DFT results

| Compound | Space group | System | Theory | Remark | Result |
|---|---|---|---|---|---|
| monoclinic Ge₂SiN₄ | Pm | +2% axial strain along [010] at fixed cross-section | LDA | doubtful | strain energy Es 6.315 meV atom⁻¹ |
| HfZr2Ti2N5 | R-3m | +2% uniaxial strain along [0001], other dimensions held | PET-OMAD-S (machine-learned potential) | - | strain energy Es 5.045 meV atom⁻¹; stress along the uniaxial loading direction (positive for tension) 7.497 GPa |
| rhombohedral indium tungsten oxide (In₆WO₁₂) | R-3 | uniaxial strain ∥ [1-100]: -0.5% | GGA-PBEsol | - | strain energy Es 0.166 meV atom⁻¹; stress along the uniaxial loading direction (positive for tension) -0.746 GPa |
| Al2PAs | R3m | +2.4% biaxial strain in the (0001) plane, other dimensions held | GGA-PBE | - | strain energy Es 14.05 meV atom⁻¹; mean biaxial stress (tension positive) 4.000 GPa |
| InGaAl2P4 | R3m | -1% biaxial strain in the (0001) plane | GFN1-xTB (tight binding) | - | strain energy Es 2.094 meV atom⁻¹; mean biaxial stress (tension positive) -1.499 GPa |
| Nb5C2N3 | R-3m | +1.2% biaxial strain in the (0001) plane | SevenNet-l3i5 (machine-learned potential) | - | strain energy Es 3.530 meV atom⁻¹; mean biaxial stress (tension positive) 4.170 GPa |
| trigonal intermetallic Ni₂Al | P-3m1 | +4.5% axial strain along [11-20] at fixed cross-section | EAM (force field) | - | strain energy Es 20.14 meV atom⁻¹; stress along the uniaxial loading direction (positive for tension) 12.35 GPa |
| LaScSi2O7 | C2 | -3% biaxial strain in the (001) plane, other dimensions held | GGA-PBE | doubtful | strain energy Es 24.92 meV atom⁻¹ |
| monoclinic ordered HgS₀.₅Se₀.₅ | Cm | (001) in-plane biaxial strain of -1.2% | Stillinger-Weber (force field) | - | strain energy Es 2.027 meV atom⁻¹; mean biaxial stress (tension positive) -1.028 GPa |
| wurtzite magnesium oxide | - | (11-20) in-plane biaxial strain of +3% | GGA-PBEsol | - | strain energy Es 10.54 meV atom⁻¹; mean biaxial stress (tension positive) 5.081 GPa |
| orthorhombic ordered Ta₅Ge₁.₅Si₁.₅ | Fmm2 | uniaxial strain ∥ [001]: +3% | PET-OMat-S (machine-learned potential) | - | strain energy Es 13.59 meV atom⁻¹; stress along the uniaxial loading direction (positive for tension) 8.689 GPa |
| hexagonal intermetallic LuNi₅ | P6/mmm | under biaxial strain of +2.4% in the (11-20) plane, other dimensions fixed | MACE-MPA-0 (machine-learned potential) | - | strain energy Es 17.02 meV atom⁻¹; mean biaxial stress (tension positive) 7.995 GPa |
| trigonal intermetallic CoPd₃Cu₂Sn₆ | P-3m1 | uniaxial strain ∥ [0001]: -2% | CHGNet 0.3.0 (machine-learned potential) | - | strain energy Es 1.291 meV atom⁻¹; stress along the uniaxial loading direction (positive for tension) -1.008 GPa |
| trigonal ordered W₀.₁₂₅Mo₀.₈₇₅N | P3m1 | (0001) in-plane biaxial strain of -4.5% | PET-OMAD-S (machine-learned potential) | - | strain energy Es 76.31 meV atom⁻¹; mean biaxial stress (tension positive) -31.08 GPa |
| rhombohedral ordered In₀.₇₅Al₀.₂₅As | R3m | (0001) in-plane biaxial strain of -0.75% | GGA-PBEsol | - | strain energy Es 1.193 meV atom⁻¹; mean biaxial stress (tension positive) -0.953 GPa |
| monoclinic ordered Hf₀.₂₅Ti₀.₇₅O₂ | P2/m | under biaxial strain of +2.4% in the (001) plane, other dimensions fixed | GFN1-xTB (tight binding) | - | strain energy Es 10.98 meV atom⁻¹; mean biaxial stress (tension positive) 7.082 GPa |